Simulation summary

## tetragonal Zn2PdMo (space group #123), on the lattice of NbPdZn2
OFR2 results
remark: doubtful: it relaxed to a cell whose proportions differ from the given one's by over 8%
average DOS within approximately ±0.2 eV of the Fermi level: 0.525 states/eV per atom
mean carrier speed at the Fermi energy: 4.990 10⁵ m/s

## Rh2CuSi (space group Fm-3m)
HSE06 results
average DOS within approximately ±0.2 eV of the Fermi level: 0.255 states/eV per atom
mean carrier speed at the Fermi energy: 7.994 10⁵ m/s